| Crystal | Case | Method | Remark | P–Si distance for the bond formed in the reaction, in the product [Å] | H–Ge distance for the bond formed in the reaction, in the product [Å] |
|---|---|---|---|---|---|
| clean Si0.5Ge0.5(001)-(2×1) strained to Si (−2.0%) | reaction PH3(g) → PH2* + H* (dissociative adsorption; PH2 goes to the Si atom and H to the Ge atom) at the two atoms of one dimer (bare Si and bare Ge), surface supercell of 2.36 nm² | r2SCAN+rVV10 | one random arrangement of the alloy | 2.27 | 1.53 |